Computed values

MgRh2Zn2 in P4/mbm, (100) face, 13.8 Å film by MS-PBEl → D(E) averaged from about 0.2 eV below to about 0.2 eV above EF 0.431 states/eV per atom
AgCuIn4 in Fmmm, neutral Cu vacancy, 24-atom cell by DFT (PBEsol) → D(E) averaged from about 0.4 eV below to about 0.4 eV above EF 0.386 states/eV per atom
Cd2Zn5Te7 in P1 by DFT (r2SCAN) → a 4.401 Å, b lattice parameter 7.641 Å, c-axis length 13.26 Å
K2SrZn2S4 in C2/m, (010) surface, 4.0 Å film by DFT (PBEsol) → electron affinity 2.04 eV